First-principles data

We ran r2SCAN meta-GGA on Sc6AlGaO2 (Fmmm) (-0.5% uniaxial strain along [010]) and found that its lattice constant a is 6.576 Å, its lattice constant b is 8.427 Å, its lattice constant c is 12.22 Å, its density is 3.909 g/cm³, its mean distance to the nearest neighbour is 2.353 Å and its shortest distance from Ga to its first shell of neighbours is 3.038 Å.